{"formula": "orthorhombic Sc₂Pt₃Al₅", "sg": "Cmc2₁, orthorhombic", "xc": "r²SCAN", "DOS at the Fermi level [per eV per atom]": 0.42}
{"formula": "monoclinic KCuF₆", "sg": "C2/m, monoclinic", "xc": "HSE06", "calculated minimum direct band gap [eV]": 2.64, "calculated band gap including spin-orbit coupling [eV]": 2.46}